With HSE, we obtain for interstitial Co in diamond-cubic Ge in Fd-3m (at the measured lattice, charge +1, spin 1, about Td symmetry, nucleus: Ge with 4 Ge at 2.45 to 2.49 Å and 1 Co at 2.85 Å, 2.85 Å from the atom with the most spin, mean of 6 alike) (remark: the isotropic part lacks core polarization) a principal ⁷³Ge hyperfine value (smallest in size) of -4.70 MHz, a principal ⁷³Ge hyperfine value (middle in size) of -4.94 MHz and a principal ⁷³Ge hyperfine value (largest in size) of -5.11 MHz.